Calculated properties

At the r2SCAN+rVV10 level, Mg2Ga2S2Se3 (P-3m1) shows an enthalpy of formation of -1.16 eV/atom.
At the SevenNet-0 (machine-learned potential) level, Ag₈Cu (P1̄) shows an enthalpy of formation of 0.04 eV/atom.
According to MACE-MPA-0 (machine-learned potential), Ca₂ZnO₃ (Immm) has an enthalpy of formation of -2.50 eV/atom.
At the vdW-DF3-opt1 level, Ti2Mo2N3 (I4/mmm) (remark: doubtful: it includes the strain energy of another functional's geometry) shows an enthalpy of formation of -1.33 eV/atom.
At the r²SCAN level, SrCu₃Ge₂ (C2/m) shows an enthalpy of formation of -0.28 eV/atom.
At the r2SCAN+D3(BJ) level, SnHgSe2 (R3m) shows an enthalpy of formation of -0.20 eV/atom.
At the r²SCAN level, Cs₃InBr₄ (I4/mmm) shows an enthalpy of formation of -1.77 eV/atom.
According to r²SCAN, KScSeS (C2/m) has an enthalpy of formation of -1.96 eV/atom.
According to PET-MAD-S 1.6+D3(BJ) (machine-learned potential), LaAt₃ (Cmcm) has an enthalpy of formation of -1.62 eV/atom.
According to PET-OMat-S (machine-learned potential), La3RhIn3Sn2 (P-62m) has an enthalpy of formation of -0.72 eV/atom.
According to PET-OMAD-S (machine-learned potential), Ag₃SiTe₄ (Pmn2₁) has an enthalpy of formation of 0.00 eV/atom.
At the PBEsol+SOC level, beta′-Mg₉Si₅ (remark: doubtful: it includes the strain energy of another functional's geometry) shows an enthalpy of formation of -0.13 eV/atom.
At the r²SCAN level, Mo₄CoGaSe₇S (R3m) shows an enthalpy of formation of -0.54 eV/atom.
At the PET-OMat-S (machine-learned potential) level, NbW₂AlN₄ (P3m1) shows an enthalpy of formation of -0.54 eV/atom.
According to r²SCAN, Sr₂CoTcO₆ (I4/m) (remark: not the ground state) has an enthalpy of formation of -2.26 eV/atom.
According to MACE-MPA-0 (machine-learned potential), Ca₂ZrPt₃Ge₄ (P4̄m2) has an enthalpy of formation of -0.78 eV/atom.
At the r2SCAN+rVV10 level, In₃Al₂N₂P₃ (Imm2) shows an enthalpy of formation of -0.38 eV/atom.
According to r2SCAN+SOC, Sc₂SbTe (R3̄m) (remark: doubtful: it includes the strain energy of another functional's geometry) has an enthalpy of formation of -1.25 eV/atom.
According to optB88-vdW, Ca₅PdAg₄ (P4/mmm) (remark: doubtful: it includes the strain energy of another functional's geometry) has an enthalpy of formation of -0.46 eV/atom.
At the SOGGA level, LaPd₂Au (Pmma) (remark: doubtful: it includes the strain energy of another functional's geometry) shows an enthalpy of formation of -0.68 eV/atom.
At the PET-OMAD-S (machine-learned potential) level, LaAu₂Ag₂ (I4/mmm) shows an enthalpy of formation of -0.40 eV/atom.
According to r²SCAN, Hf₁₂Co₃Pt (Fm3̄) has an enthalpy of formation of -0.04 eV/atom.
According to GGA-PBEsol, Sc₆AlN₇ (Immm) has an enthalpy of formation of -1.92 eV/atom.
At the r²SCAN level, Fe₅W₃B₈ (C2) shows an enthalpy of formation of -0.25 eV/atom.